wurtzite GaN (space group P63mc), interstitial Ga, charge +2, spin 1/2, about C3v symmetry, nucleus: Ga with 3 N at 1.94 to 1.95 Å and 6 Ga at 2.43 to 2.51 Å, part of the defect and with the most spin by DD-PBE0 on HSE06 geometries (remark: the isotropic part lacks core polarization) → Fermi contact term for ⁶⁹Ga 3888 MHz, axial hyperfine coupling constant b of ⁶⁹Ga (with A∥ = a + 2b) 74.3 MHz